First-principles data

DFT-r2SCAN gives a Zn atom (with a share of the trapped electrons; neighbours O at 2.00, 2.11 and 2.12 Å; nearest metal Zn at 2.53 Å; 1.54 Å from the defect) at an O vacancy holding one H (charge -1; as H on metal; the missing O was bonded to 3 In and 1 Zn; nearest metals Zn at 1.5 Å, Zn at 1.7 Å, Zn at 1.8 Å, Zn at 2.4 Å and Zn at 3.2 Å) in amorphous InGaZnO4 (remark: not checked against measurements; a learned potential made the glass; metals trap two of the electrons, and in HSE06 such forms are almost never as stable as charge +1; includes a lasting rearrangement of the glass; without the cell's charged background, about 0.2 eV higher per unit of positive charge; with the core hole its sign may differ) a ΔE$_{B}$(Zn 1s, initial state) with respect to the pristine-film Zn average of 0.89 eV and a Zn 1s binding energy shift without final-state effects, relative to the same atom in the absence of the defect of 0.74 eV.